DFT results

When Y3Sb2Te (P-3m1) is calculated with BLYP, the density of states within about 0.2 eV of the Fermi energy is 0.329 states/eV per atom. When strontium chromium oxide (Sr3Cr2O8) (C2) is calculated with HSE12s (remark: doubtful), the computed largest gap near EF is 2.939 eV. We ran DFT (r2SCAN) on the (1 1 1) surface of nickel indium carbide (Ni6In2C) (Fm-3m) (slab thickness = 13.0 Å) and found that its density of states within about 0.2 eV of the Fermi energy is 0.570 states/eV per atom. We ran PET-OMat-S (machine-learned potential) on CdZn3SeS2Te (Imm2) and found that its mean atomic volume is 25 Å³ per atom. We ran DFT (r2SCAN) on Hg2SeTe(1 1 0) surface (Pmn2_1) (slab thickness = 8.0 Å) and found that its ionisation energy is 5.6 eV. When a neutral Sc monovacancy (V_Sc) in Sc-Pt-Ag compound ScPt2Ag (I4/mmm) (32-atom cell, μi = μi(pure element)) is calculated with DFT (r2SCAN), the E_f is 4.5 eV. We ran hybrid DFT (HSE06) on a slab cut parallel to the (001) plane of La-Pd-In compound LaPdIn2 (thickness ~11 Å, Zn replacing the outermost In atoms) and found that its computed electronic band gap is 0.0 eV. We ran DFT (PBEsol) on the (10-10) surface of Ir-Ni compound IrNi5 (P-62m) (slab thickness = 3.8 Å) and found that its mean nearest-neighbour (NN) spacing is 2.347 Å, its film thickness t from the outermost nuclear positions is 2.304 Å and its closest atom–atom distance is 2.291 Å. We ran DFT (r2SCAN) on Mg substituting for Ag in CaAu10Ag2 (P-1) (1 in 4) and found that its density of states within about 0.4 eV of the Fermi energy is 0.253 states/eV per atom. When Cu substituting for Be in Fr2BeSe2 (Ibam) (1 in 6) is calculated with hybrid DFT (HSE06), the computed largest gap near EF is 1.372 eV, the computed energy gap between occupied and unoccupied states is 1.151 eV, the net spin magnetic moment per cell is 1 μ_B and the largest atomic spin magnetic moment is 0.392 μ_B. We ran DFT-LDA on the (0 0 1) surface of Ti-Zn-Bi compound TiZnBi (I4/mmm) (slab thickness = 13.7 Å) (remark: doubtful: it includes the strain energy of another functional's geometry) and found that its surface formation energy is 0.5 J m⁻². We ran DFT (PBEsol) on a neutral Ga-on-Ir antisite (Ga_Ir) (next to 8 Ga, 5 Ir and 1 Pt) in Ir-Pt-Ga compound Ir3PtGa4 (P4/mmm) (32-atom cell, μi = μi(pure element)) and found that its E_f is 1.6 eV. When Ag2SiSe3(0 1 0) surface (P2_1/c) (slab thickness = 3.4 Å) is calculated with HISS+SOC, the computed minimum direct energy gap is 3.236 eV. We ran PBEsol0 on a P substitutional on Se (P_Se) (site 1 of 3) in K2GeSe3 (P-1) (1 out of 18) and found that its computed largest gap near EF is 2.003 eV, its computed energy gap between occupied and unoccupied states is 2.003 eV, its net spin magnetic moment per cell is 1 μ_B and its largest atomic spin magnetic moment is 0.419 μ_B. When gallium aluminum nitride (GaAl4N5) (Immm) is calculated with LAK, the computed minimum direct energy gap is 4.568 eV. When the (1 0 0) surface of vanadium oxide (VO2) (I4/m) (slab thickness = 15.0 Å) is calculated with hybrid DFT (HSE06), the ionisation energy is 6.6 eV.